DFT results

When CaLa6Mg2 [C2/m] is calculated with r²SCAN, the heat of formation is -0.04 eV atom⁻¹. When Bi2Hf3Pt4Sb2 [No. 121] is calculated with r²SCAN, the heat of formation is -0.84 eV atom⁻¹. We ran r²SCAN on InY2Zn [No. 123] and found that its heat of formation is -0.52 eV atom⁻¹. We ran r²SCAN on Cu5Pt5Y2 [No. 47] and found that its heat of formation is -0.63 eV atom⁻¹. When In2Te3 [No. 14] is calculated with r2SCAN+rVV10, the heat of formation is -0.40 eV atom⁻¹. Experiment gives In2Te3 (F-43m) a formation enthalpy of -47 kcal/mol (298 K). We ran r2SCAN+rVV10 on TiSiTe6 [C2/m] and found that its heat of formation is -0.31 eV atom⁻¹. We ran r2SCAN+rVV10 on C20H16Cl6N4O4 [P-1] and found that its heat of formation is -0.19 eV atom⁻¹. We ran r²SCAN on AgAuSr2 [No. 11] and found that its heat of formation is -0.56 eV atom⁻¹. When LaN4Y2Zr [No. 10] is calculated with r²SCAN, the heat of formation is -1.78 eV atom⁻¹. When AgK2NbS4 [No. 70] is calculated with r2SCAN+rVV10, the heat of formation is -1.12 eV atom⁻¹. When C15H14Cl2FNO3 [No. 2] is calculated with r2SCAN+rVV10, the heat of formation is -0.25 eV atom⁻¹. We ran r2SCAN+rVV10 on AgLaPoS [No. 166] and found that its heat of formation is -1.35 eV atom⁻¹. When Sr2ScPd3As4 [P-4m2] is calculated with r²SCAN, the heat of formation is -1.00 eV atom⁻¹. We ran r²SCAN on Ni14TaZn [No. 123] and found that its heat of formation is -0.08 eV atom⁻¹. When GdGa3(BO3)4 [R32] is calculated with r²SCAN, the heat of formation is -2.58 eV atom⁻¹. We ran r²SCAN on CuZn5 [No. 51] and found that its heat of formation is -0.05 eV atom⁻¹. We ran r²SCAN on Ti20Ge9Sb3 [Pm] and found that its heat of formation is -0.68 eV atom⁻¹. When Cu5Ni5Y2 [No. 47] is calculated with r²SCAN, the heat of formation is -0.25 eV atom⁻¹. When Li2Na2Se4Ti [No. 121] is calculated with r2SCAN+rVV10, the heat of formation is -1.33 eV atom⁻¹. We ran r²SCAN on Li2Pb3PaS6 [C2/m] and found that its heat of formation is -1.18 eV atom⁻¹. When AgCl5Fe [No. 15] is calculated with r2SCAN+U+rVV10, the heat of formation is -0.75 eV atom⁻¹. We ran r2SCAN+rVV10 on AgFO3S [No. 12] and found that its heat of formation is -1.30 eV atom⁻¹. When As4Ba3In2O16 [No. 14] is calculated with r²SCAN, the heat of formation is -2.10 eV atom⁻¹. When B10CdLa2O19 [No. 5] is calculated with r²SCAN, the heat of formation is -2.78 eV atom⁻¹.